Task: estimate the PBEsol result for cubic Laves phase TaCo2.
Answer: density of states within about 0.4 eV of the Fermi level 1.450 states/eV per atom, spin polarisation near the Fermi level -12.72 % and largest spin moment on one atom 0.358 μB

Q: What does SCAN give for an Al-on-Si substitution (AlSi) in Si4Ge3C [No. 215] (1 in every 16 substituted) (remark: doubtful)?
A: The density of states within about 0.4 eV of the Fermi level is 0.148 states/eV per atom.

Q: What does LDA give for ZrTi3Si4 [Pm] (under -2.4% of biaxial strain in the (100) plane (on the ordered crystal's own axes))?
A: The density of states within about 0.4 eV of the Fermi level is 0.385 states/eV per atom.

Task: estimate the r2SCAN result for a B-on-C substitution (BC) in HfNbCN [No. 160] (1 in every 7 substituted).
Answer: density of states within about 0.4 eV of the Fermi level 0.308 states/eV per atom

Task: estimate the PBEsol result for Pb2Si2GeC3 [No. 42].
Answer: density of states within about 0.4 eV of the Fermi level 0.295 states/eV per atom

Q: What does PBE give for TaMo2N3 [Pmm2]?
A: The density of states within about 0.4 eV of the Fermi level is 0.443 states/eV per atom, the shear modulus (Hill average) is 174.0 GPa, the Young's modulus (Hill average) is 445.3 GPa and the Poisson's ratio (Hill average) is 0.280.

Task: estimate the PBE+D3(BJ) result for Ga substituting for Si (site 4 of 4) in SnSi4C3Ge2 [Cm] (1 in 12).
Answer: density of states within about 0.4 eV of the Fermi level 0.165 states/eV per atom

Task: estimate the r2SCAN result for Si4GeC3 [P-43m] (remark: doubtful).
Answer: density of states within about 0.4 eV of the Fermi level 0.092 states/eV per atom

Q: What does r2SCAN give for a neutral C vacancy in Nb2CN [Imm2] (32-atom cell)?
A: The density of states within about 0.4 eV of the Fermi level is 0.467 states/eV per atom.

Task: estimate the PBE result for intermetallic Co3Ir [No. 221].
Answer: density of states within about 0.4 eV of the Fermi level 1.379 states/eV per atom, spin polarisation near the Fermi level -21.36 % and largest spin moment on one atom 1.460 μB

Task: estimate the PBE result for intermetallic Pt2Pb7Sn [No. 8].
Answer: density of states within about 0.4 eV of the Fermi level 0.502 states/eV per atom

Task: estimate the PBEsol result for intermetallic ThIrGa [No. 157].
Answer: density of states within about 0.4 eV of the Fermi level 0.621 states/eV per atom